Simulation summary

| Formula | Space group | System | Method | Remark | Result |
|---|---|---|---|---|---|
| amorphous HfO2 with 6.7 OH per nm² | - | reaction [C2H5O]* + HfCl4 → Cl* + [C2H5O]HfCl3 at a full inhibitor layer of ethanol (bound by EtOH + OH* → C2H5O* + H2O; 5.9 per nm²), 1.19 nm² cell, gas at 10 Pa | transition-state theory on ωB97M-V//r2SCAN+rVV10 | not checked against measurements; from a constrained structure, not a true saddle; in the adsorbed product the ligand only bridges to the surface; one patch of a glass that a learned potential made; the top may be a constrained point on the way into the layer; with estimated vibrations | log10(r_net / s⁻¹) per site at 150 °C, competing reactions neglected 0.6; log10(r_net / s⁻¹) per site at 250 °C, competing reactions neglected 0.3; log10(r_net / s⁻¹) per site at 350 °C, competing reactions neglected 0.2 |
| reaction Rh(cyclo[CCH2CH2CHCHCH2CH2CH])(acac)* → Rh(acac)* + cyclo[CCH2CH2CHCHCH2CH2CH]* on Rh(211) | - | acac: acetylacetonate | RPBE//rev-vdW-DF2 | the barrier may be far too high, as the path may not begin at the reactant's lowest pose; DFT didn't follow the whole path | E_a from the adsorbed reactant 0.29 eV |
| dissociative electron capture by gaseous H₂O₂ to give HO₂ + H⁻ | - | parent molecule: hydrogen peroxide | ωB97M-V//ωB97X-D3(BJ) | not checked against measurements | thermochemical threshold E_th(0 K) 2.82 eV |
| m-Hf₀.₅Zr₀.₅O₂ (100) slab in vacuum (P21/c, 6 cation layers) | - | Hf and Zr in alternate planes, with 3 H2O taken up on each face per 27 Å² cell | LDA on r2SCAN+rVV10 geometries | not checked against measurements | E_rel w.r.t. monoclinic P21/c bulk and H₂O(g) at 0 K -271.6 meV per cation |
| the reaction CHNH2* → CHNH* + H* on Ni(111) | - | - | harmonic transition-state theory on rev-vdW-DF2 | this method missed its lab check on barriers | log10(k_f/s⁻¹) at 200 °C 5.9; log10(k_f/s⁻¹) at 300 °C 7.3; log10(k_f/s⁻¹) at 400 °C 8.2; log10 of the reverse reaction rate per site in s⁻¹ at unit coverages and 300 °C 2.9 |
| amorphous InGaZnO₄ | - | H atom (of a hydroxyl; nearest O at 0.967 and 2.44 Å; its O has Zn at 1.98 Å (which has 5 O), Zn at 2.14 Å (5 O), In at 2.36 Å (6 O)) at interstitial H (charge -1; as a hydroxyl; nearest metals Zn at 2.5 Å, Zn at 2.5 Å, Ga at 2.7 Å, In at 2.9 Å and Ga at 3.0 Å) | HSE06 on r2SCAN geometries | such values missed their lab check, which had only other elements; a learned potential made the glass; it may ionize in a larger cell; metals trap two of the electrons, and in HSE06 such forms are almost never as stable as charge +1 | quadrupolar coupling C_Q(²H) 0.302 MHz; electric field gradient asymmetry parameter 0.03 |
| the reaction SiHCl3* → SiHCl2* + Cl* on W(110) | - | - | RPBE//rev-vdW-DF2 | not checked against measurements | ΔE_rxn (species adsorbed separately) -2.80 eV |
| hydroxylated α-Al2O3(0001), with 15.3 bridging OH per nm² | - | Hf atom (in C13H17HfO; bonded to O and 6 C, and to 3 O of the surface) of the adsorbed product of the step O-H* + Hf(MeCp)2Me(OMe) → O-Hf(MeCp)2(OMe)* + CH4, coverage 0.73 per nm² | r2SCAN ΔSCF on r2SCAN+rVV10 geometries | its lab check passed, but had no case like this; its calibration, in a metal, may not carry over; the product may have lower forms; less sure for a transition metal in a compound | hafnium 4f7/2 ionisation energy referred to the adsorbate-free surface's vacuum level after calibration against a single measured line 20.06 eV |
| Pca21-phase HfO₂ in which Ce fills adjacent cation planes normal to a in turn, on 12.5% of the cation sites | - | stress-free, Hf28Ce4O64 cell, single domain, axis 1 the long one and 3 along the polarization as counted from fluorite | DFT-HSE06 | not checked against measurements | piezoelectric coefficient d33 -2.4 pm/V; piezoelectric coefficient d31 -3.9 pm/V; piezoelectric coefficient d32 -1.9 pm/V; piezoelectric coefficient d15 -3.4 pm/V; piezoelectric coefficient d24 5.8 pm/V; d33,f of a substrate-clamped film along the c axis -4.11 pm/V |
| hydroxylated (0001) slab of hexagonal La₂O₃ bearing 10.0 OH per square nanometer of surface | - | reaction O-H* + O-HfCl3* → (O)2HfCl2* + HCl (later ligand exchange; following O-H* + HfCl4 → O-HfCl3* + HCl; the grafted Hf is bonded to one O and two OH of the surface), 1.20 nm² cell | transition-state theory on RPBE//r2SCAN+rVV10 | r2SCAN+rVV10 missed its lab check on barriers; a lower path may exist; the products lie above the transition state; the saddle may be that of another motion | log10 of the rate coefficient for crossing the barrier, in s⁻¹, at 100 °C -3.6; log10 of the rate coefficient for crossing the barrier, in s⁻¹, at 200 °C 0.2; log10 of the rate coefficient for crossing the barrier, in s⁻¹, at 300 °C 2.6; log10 of the rate coefficient for crossing the barrier, in s⁻¹, at 400 °C 4.3 |
| rutile TiO2 | P42/mnm | Ga on Ti's site, charge +1, spin 1, about Cs symmetry, nucleus: O with 3 Ti at 1.93 to 2.00 Å, 2.75 Å from the atom with the most spin, mean of 4 alike | DFT-HSE06 | - | PAW-sphere p spin population of the atom 0.017 electrons |
| h-Al₂Ti | - | r2SCAN structure, axes a < c < b | DFT-r2SCAN | - | product of bulk resistivity and electron mean free path for current along a, with constant mean free path 14.6 ×10⁻¹⁶ Ω m²; ρλ along the b axis at constant λ 19.7 ×10⁻¹⁶ Ω m²; ρ₀λ product along c (constant mean free path approximation) 24.6 ×10⁻¹⁶ Ω m²; ratio λ/⟨σ⟩ of mean free path to direction-averaged conductivity (constant λ) 18.8 ×10⁻¹⁶ Ω m² |